r²SCAN predicts that an In atom (bonded to 5 O; 2.60 Å from the defect) at interstitial H (charge -1; as a hydroxyl; nearest metals Ga at 2.5 Å, In at 2.6 Å, Zn at 2.8 Å, In at 3.0 Å and In at 3.1 Å) in InGaZnO4 in a low-density amorphous state at 5.24 g/cm³ (remark: such values missed their lab check, which had only other elements; a learned potential made the glass; metals trap two of the electrons, and in HSE06 such forms are almost never as stable as charge +1) has a ¹¹⁵In nuclear quadrupole coupling constant (C_Q) of -365 MHz and an electric field gradient asymmetry parameter of 0.67.